hydrogen interstitial in low-density a-InGaZnO4 with a density of 5.53 g cm⁻³, simulation cell of 168 atoms, sample ID 3 by HSE06 (remark: a learned potential made the glass; not checked against measurements; the RPA puts such levels lower in energy) -> (+1/-1) CTL below the CBM (minimum-energy site for each charge, hydridic H only at -1) -0.80 eV, E_C − ε(+1/-1) with each charge state at its lowest-energy site -0.50 eV
F on O's site in amorphous In-Ga-Zn oxide (In:Ga:Zn = 2:2:1), at an O site originally bonded to In at 2.05 Å, In at 2.13 Å, In at 2.16 Å by HSE06 (relaxed in HSE06) (remark: a learned potential made the glass; not checked against measurements; one site in one model) -> (1-/1+) defect level below the bottom of the conduction band -0.24 eV
interstitial O in amorphous In-Ga oxide (In:Ga = 3:1), at a site where it rests at charge 0 as a peroxide ion, with O bonded to Ga at 1.95 Å, In at 2.22 Å, and O bonded to Ga at 1.93 Å, In at 2.33 Å by HSE06 (remark: a learned potential made the glass; not checked against measurements, and a related check on crystals missed; a single hole may be bound too weakly; one site in one model) -> (1-/0) defect level below the bottom of the conduction band 0.07 eV, (2-/1-) defect level below the bottom of the conduction band 0.87 eV, (1-/0) defect level above the top of the valence band 2.20 eV, (2-/1-) defect level above the top of the valence band 1.40 eV
an O vacancy in amorphous In-Zn oxide (In:Zn = 1:5), 150-atom sample no. 4 by HSE06 (remark: a learned potential made the glass; not checked against measurements; the RPA puts such levels lower in energy; corrected for the glass's own relaxation) -> E_C − ε(+2/0) with each charge state at its lowest-energy site -0.51 eV
oxygen interstitial in a-Ga2O3, site that at defect charge 0 hosts a peroxo group, with two O–Ga bonds of 1.97 and 1.98 Å from one O and two of 1.94 and 1.95 Å from the other by HSE06 (relaxed in HSE06) (remark: a learned potential made the glass; not checked against measurements, and a related check on crystals missed; one site in one model) -> (1-/0) defect level below the bottom of the conduction band 1.29 eV, (2-/1-) defect level below the bottom of the conduction band 1.89 eV, (2-/0) defect level above the top of the valence band 2.02 eV, (1-/0) defect level above the top of the valence band 2.32 eV, (2-/1-) defect level above the top of the valence band 1.73 eV
self-trapped holes (a peroxide at charge +2) in amorphous In-Zn oxide (In:Zn = 2:1), on atoms within a few Å of an O site at the top of the valence band, originally bonded to Zn at 1.91 Å, Zn at 2.13 Å, In at 2.14 Å, In at 2.18 Å by HISS (remark: a learned potential made the glass; not checked against measurements, and a related check on crystals missed; one site in one model; includes a lasting rearrangement of the glass) -> (0/2+) defect level below the bottom of the conduction band 1.37 eV, (0/2+) defect level above the top of the valence band 1.42 eV
N-doped amorphous In-Ga-O (one N_O, In:Ga = 2:1), in place of an O atom that was bonded to four In atoms at 2.08, 2.14, 2.15 and 2.40 Å by HISS (remark: a learned potential made the glass; not checked against measurements, and a related check on crystals missed; one site in one model) -> (1-/1+) defect level below the bottom of the conduction band 1.41 eV, (1-/1+) defect level above the top of the valence band 2.09 eV
an interstitial O2 molecule in amorphous In-Zn oxide (In:Zn = 5:1), at a site beside a void where it rests at charge 0 as a triplet O2 molecule, with O bonded to no metal, and O bonded to no metal by r2SCAN (remark: a learned potential made the glass; not checked against measurements, and a related check on crystals missed; one site in one model; includes a lasting rearrangement of the glass) -> (1-/0) defect level below the bottom of the conduction band 0.42 eV, (2-/1-) defect level below the bottom of the conduction band 0.20 eV
interstitial O2 in amorphous In-Zn-O (In:Zn = 1:1), at a site beside a void where it rests at charge -1 as a superoxide ion, with O bonded to Zn at 1.99 Å, Zn at 2.09 Å, and O bonded to Zn at 2.32 Å, In at 2.41 Å by r2SCAN (remark: a learned potential made the glass; not checked against measurements, and a related check on crystals missed; one site in one model; includes a lasting rearrangement of the glass) -> (2-/1-) defect level below the bottom of the conduction band 0.47 eV
a-In-Ga-O (In:Ga = 1:1) containing an O_i defect, site relaxing to a peroxide at q = 0, d(O–Ga) = 1.92 Å and d(O–In) = 2.27 Å on the first O, d(O–Ga) = 1.91, 2.05 Å on the second by DD-PBE0 (remark: a learned potential made the glass; not checked against measurements, and a related check on crystals missed; one site in one model) -> (2-/0) defect level below the bottom of the conduction band 1.05 eV, (2-/0) defect level above the top of the valence band 2.53 eV
a-Ga-Zn-O (Ga:Zn = 2:1) containing an O_i defect, where, in charge state 0, a peroxide bond joins an O lying 1.86 and 1.92 Å from two Ga atoms to an O lying 2.04 Å from Ga and 2.11 Å from Zn by DD-PBE0 (remark: a learned potential made the glass; not checked against measurements, and a related check on crystals missed; a single hole may be bound too weakly; one site in one model; a lower form of another sort isn't counted) -> (1-/0) defect level below the bottom of the conduction band 2.00 eV, (2-/1-) defect level below the bottom of the conduction band 2.71 eV, (1-/0) defect level above the top of the valence band 2.08 eV, (2-/1-) defect level above the top of the valence band 1.38 eV
oxygen vacancy in amorphous In–Ga–Zn–O (In:Ga:Zn = 3:2:1), site average by HSE06 (remark: a learned potential made the glass; not checked against measurements; the RPA puts such levels lower in energy; some of its traps are shallow in r2SCAN, and may ionise in a larger cell) -> (0/2+) defect level below the bottom of the conduction band -0.27 eV, +2/0 defect level depth below the conduction band edge (positive = below E_C), after any hop to a lower-energy site in each charge state -0.46 eV, +2/0 charge transition level below the conduction-band edge, without any site change between charge states -0.12 eV
substitutional N at the O site in a-InGaZnO with In:Ga:Zn = 1:1:2, on a host O site, original nearest neighbours Ga (1.84 Å), Ga (1.88 Å) and Zn (1.97 Å) by HISS (remark: a learned potential made the glass; not checked against measurements, and a related check on crystals missed; one site in one model; includes a lasting rearrangement of the glass) -> (1-/1+) defect level below the bottom of the conduction band 0.87 eV, (1-/1+) defect level above the top of the valence band 2.56 eV
yttrium ad-atom on a free-standing single sheet of hexagonal BN by r2SCAN+rVV10 (remark: the electrons may not be bound; the conduction band edge is a weakly bound state; such values missed their lab check) -> (1-/0) defect level below the bottom of the conduction band 0.40 eV
O interstitial in amorphous In-Ga-Zn-O (In:Ga:Zn = 2:3:1), site that at defect charge 0 hosts a peroxo group, with two O–In bonds of 2.16 and 2.26 Å from one O and two of 2.16 and 2.24 Å from the other by HSE06 (remark: a learned potential made the glass; not checked against measurements, and a related check on crystals missed; a single hole may be bound too weakly; one site in one model) -> (1-/0) defect level below the bottom of the conduction band 1.26 eV, (2-/1-) defect level below the bottom of the conduction band 1.50 eV, (1-/0) defect level above the top of the valence band 1.43 eV, (2-/1-) defect level above the top of the valence band 1.19 eV
O interstitial in amorphous In-Ga-Zn-O (In:Ga:Zn = 1:4:1), where, in charge state 0, a peroxide bond joins an O lying 1.92 and 1.95 Å from two Ga atoms to an O lying 2.03 Å from Ga and 2.06 Å from Zn by HSE06 (remark: a learned potential made the glass; not checked against measurements, and a related check on crystals missed; the RPA puts such levels lower in energy; one site in one model) -> (2-/0) defect level below the bottom of the conduction band 0.97 eV